First-principles data

r2SCAN+D3(BJ) gives In<sub>2</sub>PdZr (space group No. 123) an energy of formation of -0.55 eV/atom.
HSE06 gives Ru<sub>5</sub>TaTi<sub>4</sub> (space group No. 123) (remark: doubtful: it includes the strain energy of another functional's geometry) an energy of formation of -0.91 eV/atom.
LDA predicts that NiMo<sub>2</sub>W<sub>3</sub> (space group No. 38) (remark: doubtful: it includes the strain energy of another functional's geometry) has an energy of formation of 0.15 eV/atom.
r2SCAN-L gives Al<sub>5</sub>Co<sub>4</sub>Si (space group No. 12) (remark: doubtful: it includes the strain energy of another functional's geometry) an energy of formation of -0.45 eV/atom.
HSE06 predicts that ScAuAg (space group I4mm) (remark: doubtful: it includes the strain energy of another functional's geometry) has an energy of formation of -0.62 eV/atom.
TM predicts that CaO<sub>2</sub> (space group No. 33) (remark: doubtful: it includes the strain energy of another functional's geometry) has an energy of formation of -2.11 eV/atom. Experimentally, CaO2 (C11, I4/mmm) has a formation enthalpy of -652.7 kJ/mol (298.15 K).
BEEF-vdW predicts that orthorhombic Y8TeSeS6 (space group Immm, no. 71) has an energy of formation of -1.90 eV/atom.
MACE-MPA-0 (machine-learned potential) predicts that Ni<sub>7</sub>Nb<sub>2</sub> (space group No. 12) has an energy of formation of -0.24 eV/atom.
HSE06 gives Au<sub>2</sub>Co<sub>4</sub>Mn<sub>2</sub>N (space group No. 139) (remark: doubtful: it includes the strain energy of another functional's geometry) an energy of formation of -0.05 eV/atom.
rev-vdW-DF2 predicts that Zn<sub>2</sub>Cd<sub>3</sub>Te<sub>5</sub> (space group No. 119) (remark: doubtful: it includes the strain energy of another functional's geometry) has an energy of formation of -0.40 eV/atom.
MACE-MPA-0 (machine-learned potential) predicts that AlCoTa (space group No. 189) has an energy of formation of -0.38 eV/atom.
OFR2 gives GaZn<sub>2</sub>Hf<sub>2</sub> (space group No. 127) (remark: doubtful: it includes the strain energy of another functional's geometry) an energy of formation of -0.31 eV/atom.
MACE-MPA-0 (machine-learned potential) gives In<sub>3</sub>Ir<sub>2</sub> (space group No. 164) an energy of formation of -0.15 eV/atom.
optB88-vdW gives Zn<sub>2</sub>MoTi<sub>2</sub>Zr (space group No. 65) (remark: doubtful: it includes the strain energy of another functional's geometry) an energy of formation of -0.18 eV/atom.
vdW-DF-C09 predicts that W<sub>2</sub>S<sub>5</sub>O (space group No. 139) has an energy of formation of -0.49 eV/atom.
HSE06 predicts that RuV<sub>3</sub>Te<sub>6</sub> (space group No. 148) (remark: not the ground state) has an energy of formation of -0.62 eV/atom.